{"formula": "Pt₆CoSi₇", "sg": "No. 123", "xc": "PBEsol", "remark": "without LO-TO splitting", "highest optical phonon frequency at Γ [cm^-1]": 399}
{"formula": "LiZn₂GaO₄", "sg": "No. 121", "xc": "PBEsol", "remark": "without LO-TO splitting", "highest optical phonon frequency at Γ [cm^-1]": 628}
{"formula": "Cs2HfO3", "sg": "P21/c", "xc": "r2SCAN", "remark": "without LO-TO splitting", "highest optical phonon frequency at Γ [cm^-1]": 780}
{"formula": "BaCdSn₂O₆", "sg": "No. 155", "xc": "PBEsol", "remark": "without LO-TO splitting", "highest optical phonon frequency at Γ [cm^-1]": 727}
{"formula": "LaCsSeTe", "sg": "No. 160", "xc": "AM05", "remark": "without LO-TO splitting", "highest optical phonon frequency at Γ [cm^-1]": 156}
{"formula": "InB₃N₄", "sg": "No. 44", "xc": "PET-MAD-S 1.6+D3(BJ) (machine-learned potential)", "remark": "without LO-TO splitting", "highest optical phonon frequency at Γ [cm^-1]": 1660}
{"formula": "Sr₂Fe₄GeP₃", "sg": "No. 38", "xc": "PET-OMat-S (machine-learned potential)", "remark": "without LO-TO splitting", "highest optical phonon frequency at Γ [cm^-1]": 406}
{"formula": "ordered Sn₀.₅Si₂.₅N₄", "sg": "No. 216", "xc": "SevenNet-0+D3(BJ) (machine-learned potential)", "remark": "without LO-TO splitting", "highest optical phonon frequency at Γ [cm^-1]": 1087}